When Sc4IrIn3 (P4/mmm, #123) is calculated with r²SCAN, the permittivity at 633 nm (ε1) is 4.3 and the permittivity at 633 nm (ε2) is 17.
We ran r²SCAN on SrOsO4 (Pbcm, #57) and found that its largest spin moment within a sphere is 0.65 μB, its mean spin splitting in the top 1 eV of filled states is 0.018 eV, its mean spin splitting in the bottom 1 eV of empty states is 0.009 eV, its largest spin polarisation of a current is 8 % and its best other order less best altermagnet is 10 meV per magnetic atom.
When C16H18O4 (P-1) is calculated with r2SCAN+rVV10, the mean Bader basin volume (C) is 7.3 Å³, the mean Bader basin volume (H) is 6.0 Å³ and the mean Bader basin volume (O) is 17.2 Å³.
When TlCdGaF6 (Imma, #74) is calculated with r2SCAN shifted to the HSE06 gap, the onset of direct absorption at 1 per μm is 5.95 eV, the calculated onset above band gap is 0.26 eV, the onset of direct absorption at 10 per μm is 6.02 eV, the direct absorption at 589 nm is 0.00 per μm and the efficiency of an ideal solar cell 0.5 μm thick by direct absorption is 0.0 %.
When Ac2PbAt2 (R-3m, #166) is calculated with r2SCAN+rVV10, the energy above hull is 0.0 meV/atom, the density is 7.83 g/cm³ and the formation energy with spin-orbit coupling is -1.161 eV/atom.
We ran r2SCAN+rVV10 on Cs3Ca2H7 (Cmmm, #65) and found that its electron mass (along c) is 0.47 m_e, its electron mass (along a) is 0.49 m_e and its electron mass (along b) is 2.1 m_e.
When RuCuAl (Cmmm, #65) is calculated with r²SCAN, the calculated band gap is 0.00 eV.
We ran r2SCAN+rVV10 on Y3RuBr3 (P21/m, #11) and found that its permittivity at 633 nm (ε1) is 10 and its permittivity at 633 nm (ε2) is 6.5.
We ran r2SCAN+rVV10 on HgZrSe2 (R-3m) and found that its mean Bader charge (Hg) is 0.05 e, its mean Bader charge (Zr) is 2.00 e and its mean Bader charge (Se) is -1.02 e.
We ran r²SCAN on W8Fe (I4/mmm, #139) and found that its calculated band gap is 0.00 eV.
We ran r²SCAN on Ti6In2O (Fm-3m, #225) and found that its volume is 16.1 Å³ per atom.
We ran r²SCAN on ZrAgGaAl (Pmmm, #47) and found that its field gradient Vzz (Ga) is 9.37 ×10²¹ V/m², its field gradient's asymmetry (Ga) is 0.15, its quadrupole coupling size (Ga) is 38.7 MHz, its highest NQR line (Ga) is 19.4 MHz, its field gradient Vzz (Al) is 2.86 ×10²¹ V/m² and its field gradient's asymmetry (Al) is 0.39.
When Y3Pd8Cu (R3m, #160) is calculated with r²SCAN, the states at the Fermi level per eV per atom of its element (Y 4d) is 0.42, the states at the Fermi level per eV per atom of its element (Pd 4d) is 0.40 and the states at the Fermi level per eV per atom of its element (Cu 3d) is 0.049.
We ran r²SCAN on Ca2Cu4Ga3 (Cmce, #64) and found that its interband ε2 (3 eV) is 6.2 and its interband ε2 (5 eV) is 6.3.
When InVF3 (C2/m, #12) is calculated with r2SCAN+U+rVV10, the shear modulus is 11.5 GPa, the Young's modulus is 29.5 GPa, the Poisson ratio is 0.29, the density is 4.46 g/cm³, the hydrostatic bulk modulus is 16.0 GPa and the universal anisotropy index is 5.6.
We ran r²SCAN on TiAlGe (Cmcm, #63) and found that its interband ε2 (0.5 eV) is 35, its interband ε2 (0.75 eV) is 25, its interband ε2 (1 eV) is 21, its interband ε2 (1.25 eV) is 22, its interband ε2 (1.5 eV) is 24 and its interband ε2 (2 eV) is 26.